Computed values

| Crystal | Space group | Case | Theory | Remark | Result |
|---|---|---|---|---|---|
| Zn4SeS3 | P-43m | Mo on Zn's site, an ordered alloy | hybrid DFT (HSE06) | - | emission width at 300 K (hole capture at charge 0) 0.33 eV |
| corundum-type gallium oxide | - | substitutional cerium on the gallium site (Ce$_\text{Ga}$) | hybrid DFT (HSE06) | not checked against measurements | emission width at 300 K (hole capture at charge 0) 0.69 eV |
| AlSb | F-43m | Ir on Al's site | hybrid DFT (HSE06) | - | emission width at 300 K (hole capture at charge -1) 0.22 eV |
| tetragonal BaTiO3 | P4mm | interstitial K | DD-RSH-CAM | the perfect host is probably unstable at 0 K; a lower state may be missing; this method missed its lab check on levels | emission width at 300 K (hole capture at charge 0) 0.77 eV |
| disilicon dinitride oxide | Cmc2$_1$ | substitutional vanadium on the silicon site | hybrid DFT (HSE06) | this method missed its lab check on levels | emission width at 300 K (electron capture at charge 0) 0.78 eV |
| ScAl7N8 | Cm | interstitial Ar, an ordered alloy | DD-RSH-CAM | the carriers may be the host's own; a lower state may be missing; a charge may not be stable; not converged with the cell's size; this method missed its lab check on levels | emission width at 300 K (electron capture at charge +1) 0.73 eV |
| luzonite AlAs$_4$Ga$_3$ | P$\bar{4}$3m | substitutional ruthenium on the gallium site (Ru$_\text{Ga}$), atomically ordered alloy | hybrid DFT (HSE06) | - | emission width at 300 K (electron capture at charge +1) 0.24 eV |
| CdMg$_3$Te$_4$ | P$\bar{4}$3m | substitutional arsenic on the magnesium site (As$_\text{Mg}$), atomically ordered alloy | DD-RSH-CAM | - | emission width at 300 K (hole capture at charge 0) 0.52 eV |